[rev-vdW-DF2] berndtite (tin(IV) sulfide) (space group P3̄m1): volume = 23 Å³ per atom
[HSE06] Fe6Pt3PdNi2 (space group P4/mmm): density of states within about 0.4 eV of the Fermi level = 0.458 states/eV per atom, spin polarisation near the Fermi level = -54.07 %, largest spin moment on one atom = 3.391 μB
[HSE06] orthorhombic Ni₄CuPt₃ (space group Pmm2): density of states within about 0.2 eV of the Fermi level = 0.324 states/eV per atom, spin polarisation near the Fermi level = -18.50 %, largest spin moment on one atom = 1.334 μB
[r2SCAN] rhombohedral Zn₅Mg₂Se₂Te₅ (space group R3m): hole mass (harmonic mean over directions) = 0.324 m_e
[r2SCAN] orthorhombic Ga₂AuBa (space group Cmcm): density = 7.931 g/cm³, mean distance to the nearest neighbour = 2.849 Å, lattice constant a = 4.359 Å, lattice constant b = 12.47 Å, lattice constant c = 7.296 Å, mean distance from the Au site to its 6 nearest neighbours = 2.656 Å
[PBEsol] MnPd (space group P4/mmm), -0.75% uniaxial strain along [001]: density of states within about 0.4 eV of the Fermi level = 0.503 states/eV per atom, largest spin moment on one atom = 3.666 μB, energy relative to the unstrained cell = 0.247 meV/atom, uniaxial stress, positive in tension = -0.820 GPa [observed: unstrained MnPd (CuAuI type, P4/mmm): ordered moment = 4.4 μB (for Mn, 298 K, neutron diffraction)]
[PBEsol] hexagonal MoZr₄N₃ (space group P6₃/mmc): energy of formation = -1.4 eV per atom
[GAM] Sn6Ge7Pb3 (space group Pm) (remark: doubtful: it includes the strain energy of another functional's geometry): energy of formation = 0.2 eV per atom